Calculated properties

cubic Cu in Fm-3m, Ru-N pair (Ru on Cu's site and interstitial N), supercell of 108 sites, pair distance 3.12 Å, 3 shared host neighbours, N with 6 neighbouring Cu
functional: DFT (r2SCAN)
change in relaxation volume upon pair formation: -0.4 Å^3
largest shift in position of any host atom: 0.15 angstrom
Ru Bader charge: -0.24 e
closest Ru-Cu contact: 2.53 angstrom
Ru off-site displacement: 0.05 angstrom
N Bader charge: -1.18 e